Calculated properties

hexagonal GaAg2Co2Sb [P-6m2]; MS1 (remark: doubtful: it includes the strain energy of another functional's geometry); energy of formation: 0.16 eV/atom
Mn6Cu2In [Immm]; BLYP (remark: not the ground state; doubtful: it includes the strain energy of another functional's geometry); energy of formation: 0.33 eV/atom
orthorhombic AlAg3CuTi [Amm2]; revTPSS (remark: doubtful: it includes the strain energy of another functional's geometry); energy of formation: -0.05 eV/atom
trigonal GaFe5 [P-3m1]; AM05 (remark: doubtful: it includes the strain energy of another functional's geometry); energy of formation: -0.08 eV/atom
rhombohedral In3SrBa2Ge3H3 [R3]; MS1; energy of formation: -0.48 eV/atom
tetragonal Sn4AlAg3La2 [P-4m2]; DFT (r2SCAN); energy of formation: -0.43 eV/atom
trigonal NbHfCS [P-3m1]; hybrid DFT (HSE06) (remark: doubtful: it includes the strain energy of another functional's geometry); energy of formation: -1.23 eV/atom
orthorhombic CdCa3 [Cmcm]; DFT-PBEsol; energy of formation: -0.18 eV/atom